First-principles data

diamond cubic Si (Fd-3m), Co on Si's site, charge -1, spin 1, about Cs symmetry, nucleus: Si with 4 Si at 2.34 to 2.36 Å, 3.9 Å from the atom with the most spin by r²SCAN on HSE06 geometries (remark: the isotropic part lacks core polarization) → isotropic ²⁹Si hyperfine parameter A$_{iso}$ -10.8 MHz, b(²⁹Si) (A∥ = a + 2b) -1.59 MHz